With HSE06@PBE, we obtain for the (11-20) surface of MgS2 in R-3m (7.9 Å film) a computed minimum direct energy gap of 2.349 eV.
Calculations on monoclinic V$_{2}$Co$_{3}$ in P2$_{1}$/m with HISS yield a computed bandgap of 0.00 eV.
Calculations on TaV2Pt in Ama2 with DFT (PBEsol) yield a crystal density of 13.45 g cm⁻³, an average nearest-neighbor distance of 2.516 Å, a lattice parameter along the a axis of 4.870 Å, a lattice parameter b of 6.985 Å, a lattice constant c of 6.937 Å and an average distance from V to its 14 nearest neighbors of 2.847 Å.
With PET-MAD-S 1.6 (machine-learned potential), we obtain for orthorhombic Cd$_{2}$HgS$_{2}$Se in Imm2 (remark: without LO-TO splitting) an ω$_{max}$(Γ) of 268 cm^-1.
With optB88-vdW, we obtain for a tetragonal Sc$_{4}$ZrRh$_{5}$(110) slab in P4/mmm (thickness t = 4.5 Å) (remark: doubtful) a N(E) within ~0.2 eV of E$_{F}$ of 0.665 states/eV per atom.
With MS1, we obtain for a monoclinic BaSi$_{2}$(010) slab in C2/m (thickness t = 10.4 Å) a N(E) within ~0.2 eV of E$_{F}$ of 0.247 states/eV per atom.
With BEEF-vdW, we obtain for a neutral vacant S site (Va$_{\mathrm{S}}$) (site 1 of 2) in trigonal Hf$_{3}$S$_{5}$Te in P31m (27-atom supercell, elemental reference states) (remark: doubtful: it includes the strain energy of another functional's geometry) a formation energy of 3.87 eV.
Calculations on Cd substituting for Zn in La2Zn2AsSbO2 in P4mm (1 in 8) with HSE06 hybrid DFT yield a computed largest gap near E$_{F}$ of 0.993 eV and a computed E$_{gap}$ (HOMO-LUMO) of 0.993 eV.